Calculated properties

crystal & symmetry & system & theory & remark & result \\
\hline
Pt & Fm-3m, cubic & substrate-free layer, 4.07 nm thick, parallel to the (111) plane, 18 ML, T = 300 K, I ∥ [10-1], atomic-sphere projection & DFT (PBEsol) & - & G_layer/G_total (ballistic, layer 13 from the top) 5.5 %; G_layer/G_total (ballistic, layer 14 from the top) 5.4 %; G_layer/G_total (ballistic, layer 15 from the top) 5.5 %; G_layer/G_total (ballistic, layer 16 from the top) 5.7 %; G_layer/G_total (ballistic, layer 17 from the top) 6.0 %; G_layer/G_total (ballistic, layer 18 from the top) 5.2 % \\
[NbCl6]⁻ in aqueous solution & - & octahedral coordination, spin singlet & B3LYP-D4/C-PCM with no outer waters & - & highest harmonic vibrational frequency 356 cm^-1 \\
low-density amorphous InGaZnO4 (5.24 g/cm³) & - & O atom (neighbours Zn at 2.08 Å (which has 4 O), In at 2.16 Å (5 O), In at 2.17 Å (3 O), In at 2.28 Å (6 O); 3.81 Å from the defect) at an O vacancy holding one H (charge -1; as H on metal; the missing O was bonded to 2 In, 1 Ga and 1 Zn; nearest metals Zn at 1.8 Å, Ga at 1.9 Å, In at 2.0 Å, In at 2.6 Å and In at 3.8 Å) & r2SCAN meta-GGA & not checked against measurements; a learned potential made the glass; it may ionize in a larger cell; metals trap two of the electrons, and in HSE06 such forms are almost never as stable as charge +1; without the cell's charged background, about 0.2 eV higher per unit of positive charge; with the core hole its sign may differ & O 1s BE shift (initial state only) vs. mean O BE of the defect-free film -0.24 eV; initial-state O 1s core-level binding energy shift relative to the same atom in the defect-free structure -0.47 eV \\
reaction Ru(cymene)(chd)* → Ru(cyclo[C(CH(CH3)2)CHCHC(CH2)CHCH])(chd)* + H* on Ru(0001) precovered with 0.6 cymene per nm² & - & 1.59 nm² cell, chd: 1,3-cyclohexadiene, cymene: p-cymene & harmonic transition-state theory on optB88-vdW//rev-vdW-DF2 & the same calculation in rev-vdW-DF2 missed its lab check on clean surfaces' barriers; may be too fast, as any rise to the separated fragments isn't counted & log10(k_f/s⁻¹) at 200 °C 8.6; log10(k_f/s⁻¹) at 300 °C 9.4; log10(k_f/s⁻¹) at 400 °C 9.9 \\
amorphous SiO2 surface with an OH density of 4.1 nm⁻² & - & reaction O-H* + Ru(EtCp)(dmpd) → O-Ru(EtCp)* + Hdmpd (Ru(EtCp)(dmpd) = (2,4-dimethylpentadienyl)(ethylcyclopentadienyl)ruthenium) at a full inhibitor layer of butylphosphonic acid (bound by BuPO3H2 + OH* → PC4H10O3* + H2O; 3.4 per nm²), 1.45 nm² supercell, gas pressure 10 Pa & transition-state theory on rev-vdW-DF2//r2SCAN+rVV10 & not checked against measurements; from a constrained structure, not a true saddle; one patch of a glass that a learned potential made; the final products' energy is unknown; the slab has a lower form; with estimated vibrations & log10 of the net rate per site in s⁻¹ at 150 °C, ignoring competing reactions -37.4; log10 of the net rate per site in s⁻¹ at 250 °C, ignoring competing reactions -30.6; log10 of the net rate per site in s⁻¹ at 350 °C, ignoring competing reactions -25.9 \\
adsorbed indium cluster of 6 atoms on clean ZrN(100) & - & unreacted with the surface & RPBE & the same calculation in r2SCAN+rVV10 missed its lab check; the program warned about an electronic state & energy of the heaped or upright form less the flat-lying form 0.37 eV \\
β-Si3N4(0001) bearing 6.0 NH2 groups and 6.0 NH groups per nm² & - & reaction N-Hf(NMe2)3* + NH3 + NH3 → N-Hf(NH2)(NMe2)2* + HNMe2 + NH3 (co-reactant's ligand exchange; following N-H* + Hf(NMe2)4 → N-Hf(NMe2)3* + HNMe2; the grafted Hf is bonded to one NH and one NH2 of the surface), 1.50 nm² surface cell & HSE06-D3(BJ)//r2SCAN+rVV10 & not checked against measurements & E_coads of both molecules before reaction, negative = bound -1.09 eV; E_rxn (separated products vs. separated reactants) 0.10 eV; E_rxn at the most stable site found (separated products vs. separated reactants) -0.05 eV; energy of the adsorbed products relative to the separated reactants, before desorption -0.49 eV; total E_des of the two product gases 0.59 eV \\
bare Al(111) & - & Zn atom (bonded to 2 C, and to 2 Al of the surface) of intact adsorbed ZnEt2, coverage 0.91 per nm² & RPBE ΔSCF on r2SCAN+rVV10 geometries & its lab check passed, but had no case like this; its calibration, in a metal, may not carry over; at best metastable, as a reacted form is lower & BE(Zn 2p3/2) relative to the Fermi edge with single-line experimental calibration 1021.29 eV \\
electron-attachment-induced fragmentation of vapor-phase Mo(O)H into MoH⁻ and neutral O & - & - & CCSD(T)//ωB97X-D3(BJ) & not checked against measurements; some of this molecule's thresholds have a large triples correction; a ground state's spin is unsure; spin-contaminated & thermodynamic threshold energy at 0 K 5.41 eV \\
diamond cubic Si & Fd-3m, cubic & F interstitial defect (F_i), lowest-energy structure taken separately for each charge & HSE06 hybrid DFT & - & V_rel (q = -1, E_F = VBM) 5.5 Å3; defect relaxation volume in charge state -1 at E_F = E_CBM 8.3 Å3; dE_f/dε_∥ ((001) biaxial strain, tension positive, charge state -1, E_F = E_VBM) -42 meV/%; dE_f/dε (uniaxial stress ∥ [110], tensile ε > 0, q = -1, E_F = E_VBM) -20 meV/% \\
amorphous In-Ga oxide (In:Ga = 3:1) & - & In atom (bonded to 6 O; 3.54 Å from the defect) at an O vacancy (charge 0; the missing O was bonded to 1 In and 2 Ga; nearest metals Ga at 2.0 Å, In at 2.0 Å, Ga at 2.7 Å, Ga at 3.2 Å and In at 3.5 Å) & HSE06 on r2SCAN geometries & such values missed their lab check, which had only other elements; a learned potential made the glass & ¹¹⁵In C_Q 198 MHz \\
elementary step Ta(CH3)Cl2* + * → TaCl2* + CH3* on Si-terminated TaSi2(10-12) & - & - & harmonic transition-state theory on r2SCAN+rVV10//rev-vdW-DF2 & the same calculation in rev-vdW-DF2 missed its lab check on barriers; the surface itself rearranges & log10(k_f/s⁻¹) at 200 °C 4.4; log10(k_f/s⁻¹) at 300 °C 6.0; log10(k_f/s⁻¹) at 400 °C 7.1 \\
amorphous HfO2 surface with an OH density of 6.7 nm⁻² & - & reaction O-[C3H9Si]* + Hf(NEtMe)4 → O-Hf(NEtMe)3* + [C3H9Si]NEtMe (Hf(NEtMe)4 = tetrakis(ethylmethylamido)hafnium) at a full inhibitor layer of (dimethylamino)trimethylsilane (bound by SiMe3(NMe2) + H* → SiC3H9* + C2H7N; 2.5 per nm²), 1.19 nm² supercell & r2SCAN+rVV10 & not checked against measurements; one patch of a glass that a learned potential made & E_TS − E(separated reactants) 2.22 eV; activation barrier from the adsorbed state 3.19 eV; reaction energy with the products still adsorbed, referenced to the separated reactants 0.16 eV; reaction energy including product desorption, relative to the separated reactants -0.58 eV \\
gaseous ZnMe(OAc) & - & name: (acetato)(methyl)zinc & B2GP-PLYP-D3(BJ)//ωB97X-D3(BJ) & not checked against measurements; the ion is at best metastable & adiabatic electron affinity -0.05 eV; VDE (anion) 1.02 eV \\
gaseous MoFCl4⁻ & - & triplet, anion of: tetrachlorofluoromolybdenum & r2SCAN-D4//ωB97X-D3(BJ) & the singlet is spin-contaminated, so the true gap is probably about twice this & singlet–triplet splitting ΔE_ST (singlet minus triplet, no ZPE) 0.36 eV \\
COOH(ads) → CO2(ads) + H(ads) on the W(110) surface & - & - & optB88-vdW//rev-vdW-DF2 & the same calculation in rev-vdW-DF2 missed its lab check & forward barrier E_a,fwd, referenced to the adsorbed reactant 0.76 eV \\